Simulation summary

r2SCAN+rVV10 gives C2H4 adsorbed on hydroxylated α-Al2O3(0001), with 15.3 bridging OH per nm² (coverage 0.73 per nm², intact) a net QTAIM charge of the adsorbate of 0.00 e and a ΔE_vac on adsorption of 0.04 eV. rev-vdW-DF2 predicts that Ir(cyclo[C(CHCH3)CHCHCHCH])(cod) adsorbed on Si-terminated IrSi(011) (axes b < a < c) (cod: 1,5-cyclooctadiene) (remark: some starts fell apart, so it may be short-lived) has a net atoms-in-molecules (AIM) charge of the adsorbate of -0.90 e, an adsorption-induced work function shift Δφ for a surface area of 1.57 nm² per adsorbate of -1.04 eV and a highest unscaled harmonic adsorbate frequency ω_max of 3167 cm⁻¹. r2SCAN+rVV10 gives InCl3 adsorbed on bare amorphous InGaZnO4 (coverage 0.86 per nm², intact) (remark: one small patch, and a learned potential made the glass) a net QTAIM charge of the adsorbate of 0.01 e and a ΔE_vac on adsorption of 0.32 eV. r2SCAN+rVV10 predicts that Hf(NMe2)4 adsorbed on bare anatase TiO2(101) (molecular adsorption, coverage 0.52 nm⁻²) (remark: partly dissociated, with a bond stretched by over 18%) has a net QTAIM charge of the adsorbate of 0.47 e and a ΔE_vac on adsorption of -0.85 eV. rev-vdW-DF2 gives Mo((CH3)3CNH)(NH) adsorbed on Mo/N-terminated β-Mo2N(001) a net atoms-in-molecules (AIM) charge of the adsorbate of -0.57 e, an adsorption-induced work function shift Δφ for a surface area of 1.08 nm² per adsorbate of -0.88 eV and a highest unscaled harmonic adsorbate frequency ω_max of 3419 cm⁻¹. rev-vdW-DF2 gives CH₃C(C)C(CH₃)CHO on Ru(10-15) a net atoms-in-molecules (AIM) charge of the adsorbate of -1.01 e, an adsorption-induced work function shift Δφ for a surface area of 1.35 nm² per adsorbate of -0.38 eV and a highest unscaled harmonic adsorbate frequency ω_max of 3041 cm⁻¹. rev-vdW-DF2 predicts that Al(CH₃)F on Rh(111) (remark: some starts fell apart, so it may be short-lived) has a net atoms-in-molecules (AIM) charge of the adsorbate of 0.98 e, an adsorption-induced work function shift Δφ for a surface area of 1.01 nm² per adsorbate of 0.15 eV and a highest unscaled harmonic adsorbate frequency ω_max of 2974 cm⁻¹. rev-vdW-DF2 gives an adsorbed Mo atom on O-covered Mo(110) (O coverage 10.7 nm⁻²) (surface cell area 1.12 nm²) (remark: the layer has a lower arrangement that the search missed) a net atoms-in-molecules (AIM) charge of the adsorbate of 0.69 e, a ΔΦ_ads of -0.46 eV and a highest unscaled harmonic adsorbate frequency ω_max of 248 cm⁻¹.